HSE06 predicts that trigonal ZrCo2P2 (zirconium cobalt phosphide) (P-3m1) has a bulk modulus B of 199 GPa.